DFT results

PBE0 gives a neutral S-on-Se antisite defect (site 3 of 7) in HfSn₄S₃Se₇ (space group No. 156) (45-atom simulation cell) a calculated largest energy gap near the Fermi level of 1.651 eV and a calculated ε(lowest unoccupied) − ε(highest occupied) of 1.651 eV.
HSE12 gives Cd₇HgSe₇Te (space group No. 156) a calculated largest energy gap near the Fermi level of 0.913 eV and a calculated ε(lowest unoccupied) − ε(highest occupied) of 0.913 eV.